Computed values

[PBEsol on r2SCAN+rVV10 geometries] wurtzite-phase Al0.67Sc0.33N(0001) layer between two platinum (111) contacts held at the same potential, 8 cation planes thick, ordered alloy with zigzag chains of the rarer cation, fcc Pt strained to fit the film, abrupt single-domain model, polarized from bottom to top, with one N vacancy in the layer of cation plane 4 from the bottom, one per 55 Å², neutral cell (remark: not checked against measurements): vacancy formation energy (relative to N2 at 0 K, uncorrected) = 3.66 eV
[PBEsol on r2SCAN+rVV10 geometries] a shorted capacitor of polar (Pca21) Hf0.5Zr0.5O2 (001) between Mo(110) electrodes, 8 cation planes thick, ordered alloy, bcc Mo strained to fit the film, abrupt single-domain model, polarization counted from cubic fluorite, polarized from bottom to top, with one O vacancy between cation planes 7 and 8 from the bottom, on a site that is threefold in the bulk, one per 79 Å², neutral cell (remark: not checked against measurements): vacancy formation energy (relative to O2 at 0 K, uncorrected) = 5.67 eV
[r2SCAN+rVV10] wurtzite-type AlN(0001) layer contacted on both sides by grounded RhAl(110) electrodes, 8 cation planes thick, CsCl-type RhAl strained to fit the film, abrupt single-domain model, polarized from bottom to top, with one N vacancy in the outermost layer at the bottom interface, one per 83 Å², neutral cell (remark: not checked against measurements; the electrode is strained by up to 6.4%; an electrode reconstructed): vacancy formation energy (relative to N2 at 0 K, uncorrected) = 2.66 eV, number of electrons that the defect gives the bottom electrode's own atoms (Bader) = 1.63, number of electrons that the defect gives the top electrode's own atoms (Bader) = 0.01
[RPBE on r2SCAN+rVV10 geometries] wurtzite-phase Al0.67Sc0.33N(0001) layer between two molybdenum (110) contacts held at the same potential, 8 cation planes thick, ordered alloy with zigzag chains of the rarer cation, bcc Mo strained to fit the film, abrupt single-domain model, polarized from bottom to top, with one N vacancy in the outermost layer at the bottom interface, one per 83 Å², neutral cell (remark: not checked against measurements): vacancy formation energy (relative to N2 at 0 K, uncorrected) = 1.78 eV
[LDA on r2SCAN+rVV10 geometries] a shorted capacitor of polar (Pca21) Hf0.5Zr0.5O2 (111) between Pt(111) electrodes, 6 cation planes thick, ordered alloy, fcc Pt strained to fit the film, abrupt single-domain model, polarization counted from cubic fluorite, polarized from bottom to top, with one O vacancy just above cation plane 5 from the bottom (by its place in the cubic fluorite), on a site that is threefold in the bulk, one per 45 Å², neutral cell (remark: not checked against measurements; an electrode reconstructed; the vacancy moved to another sort of site, and these values are for that one): vacancy formation energy (relative to O2 at 0 K, uncorrected) = 3.36 eV
[PBEsol on r2SCAN+rVV10 geometries] a shorted capacitor of wurtzite AlN (0001) between WSi2(110) electrodes, 8 cation planes thick, tetragonal WSi2 strained to fit the film, abrupt single-domain model, polarized from bottom to top, with one N vacancy in the outermost layer at the bottom interface, one per 75 Å², neutral cell (remark: not checked against measurements; an electrode reconstructed): vacancy formation energy (relative to N2 at 0 K, uncorrected) = 3.01 eV